{"formula": "CaPtCu2", "sg": "R3m", "case": "fixed CaNiCu2 cell", "xc": "HSE06", "N(E) within ~0.2 eV of E_F [states/eV per atom]": 0.310, "average v_F [10⁵ m/s]": 7.394}
{"formula": "Lu2AuCuGe2", "sg": "P3m1", "case": "fixed Y2AuCuGe2 cell", "xc": "AM05", "N(E) within ~0.2 eV of E_F [states/eV per atom]": 0.183}